First-principles data

Compound & Symmetry & System & Theory & Remark & Result \\
\hline
sinoite (disilicon dinitride oxide) & - & complex of silicon-site aluminum and hydrogen at an interstitial site, ground-state configuration in each charge state & HSE06 hybrid DFT & the supercell may bias an open shell's anisotropy; not checked against measurements & transition level above the valence band top at a hydrostatic volume change of -1.5% (+1/0) 0.056 eV; transition level above the valence band top at a hydrostatic volume change of +1.5% (+1/0) 0.006 eV; transition level above the valence band top at -2% biaxial strain in the (001) plane (+1/0) 0.144 eV; transition level above the valence band top at -1% strain under uniaxial stress along [100] (+1/0) 0.049 eV; transition level above the valence band top at +1% strain under uniaxial stress along [100] (+1/0) 0.008 eV \\
α-quartz silica & - & complex of oxygen-site sulfur and silicon-site tin, ground-state configuration in each charge state & HSE06 hybrid DFT & the supercell may bias an open shell's anisotropy; not checked against measurements & transition level above the valence band top at a hydrostatic volume change of -1.5% (+1/0) 1.290 eV; transition level above the valence band top at a hydrostatic volume change of +1.5% (+1/0) 1.184 eV; transition level above the valence band top at -2% biaxial strain in the (001) plane (+1/0) 1.363 eV; transition level above the valence band top at +2% biaxial strain in the (001) plane (+1/0) 1.090 eV; transition level above the valence band top at -1% strain under uniaxial stress along [100] in the most favourable orientation (+1/0) 1.277 eV; transition level above the valence band top at +1% strain under uniaxial stress along [100] in the most favourable orientation (+1/0) 1.198 eV \\
cubic boron arsenide & - & complex of arsenic on the boron site and boron-site silicon, ground-state configuration in each charge state & HSE06 hybrid DFT & the pair may not be bound; not checked against measurements & transition level above the valence band top at a hydrostatic volume change of -1.5% (+1/0) 1.382 eV; transition level above the valence band top at a hydrostatic volume change of +1.5% (+1/0) 1.425 eV; transition level above the valence band top at -1% strain under uniaxial stress along [110] in the most favourable orientation (+1/0) 1.266 eV \\
ferroelectric orthorhombic hafnia & - & complex of hafnium-site scandium and hafnium-site strontium, ground-state configuration in each charge state & HSE06 hybrid DFT & the pair may not be bound; its two charges lie on unlike sites or axes; not checked against measurements & transition level above the valence band top at a hydrostatic volume change of -1.5% (-1/-3) 1.661 eV; transition level above the valence band top at a hydrostatic volume change of +1.5% (-1/-3) 1.609 eV; transition level above the valence band top at -2% biaxial strain in the (001) plane (-1/-3) 1.720 eV; transition level above the valence band top at +2% biaxial strain in the (001) plane (-1/-3) 1.540 eV; transition level above the valence band top at -1% strain under uniaxial stress along [100] (-1/-3) 1.610 eV; transition level above the valence band top at +1% strain under uniaxial stress along [100] (-1/-3) 1.652 eV \\
wurtzite beryllium oxide & #186 & beryllium divacancy, ground-state configuration in each charge state & HSE06 hybrid DFT & the spin is unsure; not checked against measurements & transition level above the valence band top at a hydrostatic volume change of -1.5% (0/-1) 1.830 eV; transition level above the valence band top at a hydrostatic volume change of +1.5% (0/-1) 1.817 eV; transition level above the valence band top at -2% biaxial strain in the (001) plane (0/-1) 1.884 eV; transition level above the valence band top at +2% biaxial strain in the (001) plane (0/-1) 1.679 eV; transition level above the valence band top at -1% strain under uniaxial stress along [100] in the most favourable orientation (0/-1) 1.893 eV; transition level above the valence band top at +1% strain under uniaxial stress along [100] in the most favourable orientation (0/-1) 1.826 eV \\
A-type lanthana & - & complex of lanthanum-site aluminum and lanthanum-site hafnium, ground-state configuration in each charge state & HSE06 hybrid DFT & not checked against measurements & transition level above the valence band top at a hydrostatic volume change of -1.5% (+1/-1) 4.812 eV; transition level above the valence band top at a hydrostatic volume change of +1.5% (+1/-1) 4.778 eV; transition level above the valence band top at -2% biaxial strain in the (001) plane (+1/-1) 4.941 eV; transition level above the valence band top at +2% biaxial strain in the (001) plane (+1/-1) 4.590 eV; transition level above the valence band top at -1% strain under uniaxial stress along [100] in the most favourable orientation (+1/-1) 4.764 eV; transition level above the valence band top at +1% strain under uniaxial stress along [100] in the most favourable orientation (+1/-1) 4.740 eV \\
wurtzite GaN & P63mc & Sc on Ga's site next to interstitial N, in its lowest form at each charge & HSE06 hybrid DFT & not checked against measurements & transition level above the valence band top at a hydrostatic volume change of -1.5% (+1/0) 1.365 eV; transition level above the valence band top at a hydrostatic volume change of +1.5% (+1/0) 1.420 eV; transition level above the valence band top at -2% biaxial strain in the (001) plane (+1/0) 1.183 eV; transition level above the valence band top at +2% biaxial strain in the (001) plane (+1/0) 1.445 eV; transition level above the valence band top at -1% strain under uniaxial stress along [100] in the most favourable orientation (+1/0) 1.312 eV; transition level above the valence band top at +1% strain under uniaxial stress along [100] in the most favourable orientation (+1/0) 1.385 eV \\
ordered Hf$_{0.5}$Zr$_{0.5}$O$_{2}$ & #7 & complex of zirconium-site lanthanum and hafnium-site strontium, ordered alloy, ground-state structure in each charge state & HSE06 hybrid DFT & the supercell may bias an open shell's anisotropy; not checked against measurements & transition level above the valence band top at a hydrostatic volume change of -1.5% (0/-1) 0.800 eV; transition level above the valence band top at a hydrostatic volume change of +1.5% (0/-1) 0.789 eV; transition level above the valence band top at -2% biaxial strain in the (001) plane (0/-1) 0.799 eV; transition level above the valence band top at +2% biaxial strain in the (001) plane (0/-1) 0.807 eV; transition level above the valence band top at -1% strain under uniaxial stress along [100] (0/-1) 0.800 eV; transition level above the valence band top at +1% strain under uniaxial stress along [100] (0/-1) 0.781 eV \\
cubic Y2O3 & Ia-3 & Al on Y's site next to a vacancy of O, in its lowest form at each charge & HSE06 hybrid DFT & the supercell may bias an open shell's anisotropy; its two charges lie on unlike sites or axes; not checked against measurements & transition level above the valence band top at a hydrostatic volume change of -1.5% (+1/0) 4.556 eV; transition level above the valence band top at a hydrostatic volume change of +1.5% (+1/0) 4.394 eV; transition level above the valence band top at -2% biaxial strain in the (001) plane in the most favourable orientation (+1/0) 4.539 eV; transition level above the valence band top at +2% biaxial strain in the (001) plane in the most favourable orientation (+1/0) 4.256 eV; transition level above the valence band top at -1% strain under uniaxial stress along [110] in the most favourable orientation (+1/0) 4.484 eV; transition level above the valence band top at +1% strain under uniaxial stress along [110] in the most favourable orientation (+1/0) 4.448 eV \\